DFT results

Ta(NH)Cl3* → TaCl3* + NH* on the N-terminated ε-TaN(10-11) surface | harmonic transition-state theory on RPBE//rev-vdW-DF2 (remark: the saddle has no imaginary mode on a rigid slab; the barrier may be too low, as DFT didn't follow the whole path) | log10(kf/s⁻¹) at 200 °C 4.2 | log10(kf/s⁻¹) at 300 °C 5.7 | log10(kf/s⁻¹) at 400 °C 6.7 | log10 of the reverse rate coefficient in s⁻¹ per surface site at 300 °C, for unit coverages of the reacting species 5.9
Si vacancy with added 2 H near the interface of HfO2/SiO2 on Si0.75Ge0.25(001) strained to Si, 3.1 Å inside Si0.75Ge0.25 from interface 1, the top Si0.75Ge0.25 (001) surface capped by SiO2 | TASK (remark: one site in one model; the same calculation in HSE06 missed its lab check) | defect transition level (0/-1) above EV of Si0.75Ge0.25 0.69 eV
gas-phase dissociative electron attachment e⁻ + SiPh(OMe)3 → SiPh(OMe)2⁻ + OCH3 | ωB97M-V//ωB97X-D3(BJ) (remark: not checked against measurements) | 0 K thermochemical threshold energy 3.72 eV
Zn replacing Co at the Σ11 (113)[1-10] STGB in fluorite-structure CoSi2, replacing the least crowded cobalt atom, one solute atom for every 0.94 nm² | r2SCAN (remark: not checked against measurements) | segregation energy from substitutional solution in the CoSi2 bulk (negative when the solute is bound) -0.22 eV
gas-phase dissociation GeMe(vinyl)⁺ → GeMe + C2H3⁺ | ωB97M-V//ωB97X-D3(BJ) (remark: not checked against measurements) | dissociation energy (T = 0 K) 3.80 eV
zinc-blende GeSi [#216], C_Si, chemically ordered cell with 1 × 10²⁰ neutral defects per cm³, at 300 K within the relaxation time approximation | PBEsol (partly with r2SCAN force constants) + T-matrix and Boltzmann transport (remark: the same calculation in r2SCAN missed its lab check; the real, disordered material conducts heat much less well) | 50% accumulation frequency of the lattice thermal conductivity 1.6 THz | phonon MFP at 50% thermal conductivity accumulation 1000 nm
a free-standing (-101) film of 8 cation layers cut from monoclinic (P21/c) ZrO2, at -1.5% biaxial strain, bare | r2SCAN+rVV10 (remark: not checked against measurements) | mean interplanar spacing of cation planes 1 and 2 over both film surfaces, indexed from each surface inwards 1.894 angstrom | mean interplanar spacing of cation planes 2 and 3 over both film surfaces, indexed from each surface inwards 2.060 angstrom | mean interplanar spacing of cation planes 3 and 4 over both film surfaces, indexed from each surface inwards 2.059 angstrom | mean interplanar spacing of cation planes 4 and 5 over both film surfaces, indexed from each surface inwards 2.021 angstrom
C14 YOs2 [P63/mmc], r2SCAN structure | r2SCAN + Boltzmann transport with a constant mean free path (remark: not checked against measurements) | orbital magnetoresistance with the field perpendicular to the current (three-axis average, field × mean free path = 100 T nm) 1.6 % | orbital magnetoresistance with the field perpendicular to the current (three-axis average, field × mean free path = 1000 T nm) 48 % | ordinary (orbital) longitudinal magnetoresistance averaged over three axes at a field–mean-free-path product of 100 T nm 0.58 % | ordinary (orbital) longitudinal magnetoresistance averaged over three axes at a field–mean-free-path product of 1000 T nm 13 %
CH2C(CH)CH adsorbed on Ru/Si-terminated CsCl-type RuSi(110) | optB88-vdW//rev-vdW-DF2 (remark: the same calculation in rev-vdW-DF2 missed its lab check) | energy of formation from CH4(g) and H2(g) 5.13 eV
gaseous Pt(O2CH)⁻, singlet, rearranged, anion of: (formato)platinum | PBE0-D3(BJ)//ωB97X-D3(BJ) | S–T gap E_triplet − E_singlet (without ZPVE) 0.43 eV
bare Ir(111), surface Ir atom (bonded to H and 9 Ir; level with the adsorbate-free surface's top heavy atom; one of 6 alike) beside reacted RuCp2 (split into C10H8Ru (on Ir) and 2 × H (on Ir)), coverage 0.98 per nm² | RPBE ΔSCF on r2SCAN+rVV10 geometries (remark: its lab check passed, but had no case like this; other products may be lower) | Ir 4f7/2 core-level binding energy relative to EF (calibrated against one experimental peak) 60.34 eV | Ir 4f7/2 BE shift from the substrate signal -0.47 eV
Si dangling bond with two Si and one O back bonds near the Si(001)/HfO2 interface, 0.4 Å into the Si from interface 1, the upper (001) face of Si against HfO2, total charge 0, reaction: Si• + HF → Si-F + H | RPBE (remark: one path at one site in one model; the released atom ends up bonded, not free; an end point may not be fully relaxed; more than one step, with one saddle converged; not checked against measurements) | reverse activation energy 1.28 eV
polar orthorhombic (Pca21) HfO2 with Ca on 6.25% of the cation sites and Mo on 6.25% of the cation sites, fully relaxed, single Hf28Ca2Mo2O64 SQS | LDA (remark: not checked against measurements) | lattice parameter a 5.183 angstrom | cell length b 4.985 angstrom | lattice parameter c 5.009 angstrom
amorphous Si3N4 (NH2: 4.3 nm⁻², NH: 4.3 nm⁻²), surface Si atom (bonded to 3 N, and to O of the adsorbate; 1.9 Å below the adsorbate-free surface's top heavy atom) beside adsorbed atomic O, surface concentration Γ = 0.86 nm⁻² | PBEsol ΔSCF on r2SCAN+rVV10 geometries (remark: its lab check passed, but had no case like this; one small patch, and a learned potential made the glass; the surface is metastable, as it has a lower form; a bond of the surface opens) | Si 2p3/2 binding energy (referenced to the vacuum level of the adsorbate-free surface, calibrated to one measured line) 105.33 eV | Si 2p3/2 BE shift from the substrate signal 0.22 eV
TaP [#109], unsupported Ø 0.77 nm nanowire with [110] axial orientation, made, 14 atoms per unit cell, composition Ta7P7, T = 300 K, transport along the wire axis | r2SCAN (remark: not checked against measurements; partly reconstructed from the ideal cut) | Sharvin conductance at a Fermi-level offset of -0.2 eV 2.40 G₀ | Sharvin conductance at a Fermi-level offset of -0.1 eV 2.95 G₀ | Sharvin conductance at a Fermi-level offset of +0.1 eV 2.01 G₀ | Sharvin conductance at a Fermi-level offset of +0.2 eV 2.18 G₀
OH-terminated α-Al2O3(0001) with a bridging-OH coverage of 15.3 per nm², reaction O-H* + Ir(acac)3 → O-Ir(acac)2* + Hacac (first ligand exchange), surface supercell of 1.37 nm² | r2SCAN+rVV10 (remark: crowded by its periodic images) | QTAIM (Bader) charge of the reacting H atom at the transition state 0.68 e | QTAIM (Bader) charge of the reacting Ir atom at the transition state 1.64 e